Computed values

Compound  Space group  Case  Method  Remark  Result
MoNb2TiN4  P3m1, #156  -  MS-B86bl  -  calculated energy band gap 0.0 eV
Co3Si  Pm-3m, #221  biaxially strained by +0.75% in the (111) plane  HISS  without LO-TO splitting  top zone-centre optical mode 317 cm^-1
ReBa2KO6  Fm-3m, #225  -  DFT-PBEsol  without LO-TO splitting  top zone-centre optical mode 851 cm^-1
Al3AgIrMo3  P3m1, #156  -  DFT-PBEsol  doubtful: the average over energy may be far from the value at the Fermi level itself, and can even change the other way  DOS within ~0.2 eV of E_F 0.559 states/eV per atom